First-principles data

OFR2 run on Ta2Nb3Ge (Cmmm) finished: mean density of states in a window of roughly ±0.4 eV centred on EF = 0.871 states/eV per atom
r²SCAN+D3(BJ)-ATM run on La2Pt3Zn4In (P-4m2, No. 115), neutral Zn antisite on the Pt site (8-fold site), 30-atom cell finished: mean density of states in a window of roughly ±0.4 eV centred on EF = 0.521 states/eV per atom
TM run on V2W (Fd-3m), Fe substituting for W, 25% Fe finished: mean density of states in a window of roughly ±0.4 eV centred on EF = 0.785 states/eV per atom, spin polarization near EF = 23.09 %, total magnetic moment per cell = 2.945 μ_B, maximum atom-resolved spin moment = 2.533 μ_B
DFT-PBEsol run on LaScCu4 (P6/mmm, No. 191), neutral interstitial H, 24-atom cell finished: mean density of states in a window of roughly ±0.4 eV centred on EF = 0.682 states/eV per atom
DFT (LDA) run on NiIr2Si2 (C2/m, No. 12) finished: mean density of states in a window of roughly ±0.4 eV centred on EF = 0.455 states/eV per atom
DFT-r2SCAN run on Sc3HfAl8 (Cm, No. 8) finished: mean density of states in a window of roughly ±0.4 eV centred on EF = 0.443 states/eV per atom
DFT-r2SCAN run on A15 V3Sn (Pm-3n, No. 223), Pt replacing Sn, 1 in 8 finished: mean density of states in a window of roughly ±0.4 eV centred on EF = 1.168 states/eV per atom
mBEEF run on Sc2Co2RhSn2 (Cm, No. 8) finished: mean density of states in a window of roughly ±0.4 eV centred on EF = 0.581 states/eV per atom
OFR2 run on Ni2AuInSb (P3m1, No. 156) finished: mean density of states in a window of roughly ±0.4 eV centred on EF = 0.451 states/eV per atom
SCAN+rVV10 run on Sr2Pd4InGa (C2/c, No. 15) finished: mean density of states in a window of roughly ±0.4 eV centred on EF = 0.341 states/eV per atom
DFT-r2SCAN run on Ti6Al7 (R-3m, No. 166), Ge replacing Al (6-fold site), 1 in 28 finished: mean density of states in a window of roughly ±0.4 eV centred on EF = 0.575 states/eV per atom
DFT-PBEsol run on NiB (Pnma) finished: mean density of states in a window of roughly ±0.4 eV centred on EF = 0.422 states/eV per atom, arithmetic mean of the Voigt and Reuss shear moduli = 120.7 GPa, Young's modulus (Voigt–Reuss–Hill average) = 316.9 GPa, VRH Poisson's ratio = 0.312, longitudinal acoustic velocity (polycrystalline average) = 7.767 km/s, aggregate shear-wave velocity VS = 4.056 km/s
DFT-r2SCAN run on Hf6ZnGa2 (P-62m) finished: mean density of states in a window of roughly ±0.4 eV centred on EF = 0.832 states/eV per atom
optPBE-vdW run on Ta2AuAl (Immm, No. 71) finished: mean density of states in a window of roughly ±0.4 eV centred on EF = 0.600 states/eV per atom
DFT-HSE06 run on LaRhIn2 (Cmcm) finished: mean density of states in a window of roughly ±0.4 eV centred on EF = 0.367 states/eV per atom
DFT (LDA) run on Na19Li12Mg (Fm-3m, No. 225) finished: mean density of states in a window of roughly ±0.4 eV centred on EF = 0.499 states/eV per atom
DFT-r2SCAN run on La2Pd2Bi (P4/mbm, No. 127) finished: mean density of states in a window of roughly ±0.4 eV centred on EF = 0.576 states/eV per atom
DFT-r2SCAN run on Ti3AlB4 (Pmmm, No. 47) finished: mean density of states in a window of roughly ±0.4 eV centred on EF = 0.417 states/eV per atom
r²SCAN+rVV10 run on La3Sn4Bi (I4/mcm, No. 140) finished: mean density of states in a window of roughly ±0.4 eV centred on EF = 0.531 states/eV per atom
HSEsol run on PtAgCu6 (P4/mmm), Pd substituting for Ag, 1 in 4 finished: mean density of states in a window of roughly ±0.4 eV centred on EF = 0.190 states/eV per atom
rev-vdW-DF2 run on HfMoS2Te2 (P-6m2, No. 187) finished: mean density of states in a window of roughly ±0.4 eV centred on EF = 0.493 states/eV per atom
DFT-HSE06 run on Mg2LaSi2 (P4/mmm, No. 123), neutral Si interstitial, 40-atom cell finished: mean density of states in a window of roughly ±0.4 eV centred on EF = 0.272 states/eV per atom
DFT-r2SCAN run on Au2InSn3 (P-6m2, No. 187), Sb replacing Sn (site 4 of 4), 1 in 18 finished: mean density of states in a window of roughly ±0.4 eV centred on EF = 0.420 states/eV per atom
DFT-PBEsol run on Ti4Cr2C3N3 (P3m1, No. 156), Cl replacing C (site 3 of 3), 1 in 12 finished: mean density of states in a window of roughly ±0.4 eV centred on EF = 0.409 states/eV per atom, spin polarization near EF = 9.63 %, total magnetic moment per cell = 12.38 μ_B, maximum atom-resolved spin moment = 2.041 μ_B